Simulation summary

crystal  symmetry  system  observed  theory  remark  result
Ni5SnSe2  I4/mmm  sheet, 1 layer  -  r²SCAN  -  density of states within about 0.2 eV of the Fermi level 0.589 states/eV per atom
tetragonal TiCuSb  I4/mmm, #139  -  -  r²SCAN  -  volume 17 Å³ per atom
cubic cadmium sulfide  F$\bar{4}$3m, #216  point defect Ge$_{Cd}$, substitution level 1/16  undoped CdS (sphalerite, F-43m): band gap 2.4 eV  r²SCAN  -  calculated widest gap near the Fermi level 1.038 eV; calculated gap between filled and empty levels 1.038 eV
tetragonal CaLa$_5$S$_8$  I$\bar{4}$, #82  point defect Zr$_{La}$ (site 1 of 2), substitution level 1/10  -  HSE06  -  density of states within about 0.4 eV of the Fermi level 0.166 states/eV per atom
tetragonal Ti$_4$N$_5$  I4/m, #87  -  -  HSE06  -  calculated band gap 0.0 eV
SrMgZnGe2  I-4m2  (100) surface, 10.9 Å film  -  PET-MAD-S 1.6 (machine-learned potential)  -  surface energy 1.0 J/m²
monoclinic yttrium(III) selenide  C2/m, #12  -  -  r²SCAN+D3(BJ)-ATM  -  calculated widest gap near the Fermi level 1.644 eV; calculated gap between filled and empty levels 1.644 eV
monoclinic BiGaO$_3$  Cm, #8  -  -  HSE06  -  mean electron effective mass 0.38 electron masses
Ca2ZnO3  Cmc21  -  -  r²SCAN  -  formation energy -2.6 eV per atom
TlCO2H  -  (001) film, about 9 Å thick, with S for the outermost O  -  HSE06  -  electron affinity 3.3 eV
orthorhombic TiRuSi  Pnma, #62  point defect Al$_{Si}$, substitution level 1/8  -  mBEEF  doubtful: it includes the strain energy of another functional's geometry  substitution energy 1.0 eV
CaRhAl5  P4/mmm  Ga substituting for Al (12-fold site), 1 in 20  -  r²SCAN  -  substitution energy -0.2 eV
AlB2-type hafnium diboride  P6/mmm, #191  point defect Na$_{Hf}$, substitution level 1/8  -  LDA  -  density of states within about 0.4 eV of the Fermi level 0.141 states/eV per atom
monoclinic Zr$_4$Pd$_4$SnGeSi$_2$  Pm, #6  -  -  HSE06  -  lattice constant a 7.526 Å; lattice constant b 4.342 Å; lattice constant c 7.532 Å; density 7.429 g/cm³; mean distance to the nearest neighbour 2.615 Å; mean distance from Pd to its 8 nearest neighbours 2.661 Å
MgCd2ZnSe4  Pm  -  -  HSEsol+SOC  -  calculated widest gap near the Fermi level 1.857 eV; calculated gap between filled and empty levels 1.857 eV
Nb5Ge  Cmmm  -  -  SevenNet-l3i5 (machine-learned potential)  doubtful: it relaxed to a cell whose proportions differ from the given one's by over 8%  lowest optical phonon at the zone centre (negative if imaginary) 65.85 cm⁻¹
Mn5Fe2  C2/c  -  -  PET-OMat-S (machine-learned potential)  -  volume 11 Å³ per atom
tetragonal Ba$_2$AgGa$_4$Ge$_3$  P$\bar{4}$m2, #115  neutral point defect V$_{Ba}$, 30-atom supercell  -  HSE06  -  density of states within about 0.4 eV of the Fermi level 0.288 states/eV per atom
Cs2NiCl5  I4mm  -  -  HSE06  -  largest spin moment on one atom 0.830 μB
orthorhombic Ga$_2$Al$_3$As$_3$Sb$_2$  Imm2, #44  -  -  AM05  -  calculated widest gap near the Fermi level 0.694 eV; calculated gap between filled and empty levels 0.694 eV
rhombohedral BaCa$_2$Mg$_2$In$_2$  R$\bar{3}$m, #166  -  -  PBEsol  -  bulk modulus 28 GPa
monoclinic In$_2$GaAlAs$_4$  Pm, #6  -  -  r²SCAN  -  lattice constant a 6.858 Å; lattice constant b 4.151 Å; lattice constant c 7.188 Å
hexagonal TaWCN  P$\bar{6}$m2, #187  -  -  PBEsol  -  density of states within about 0.4 eV of the Fermi level 0.200 states/eV per atom
LaScNi2Ga2  P-3m1  (10-10) surface, 14.7 Å film  -  r²SCAN+rVV10  doubtful: the cells may differ in a second way, such as a distortion that only some of them made, so their differences needn't come from the stated change  surface energy 1.8 J/m²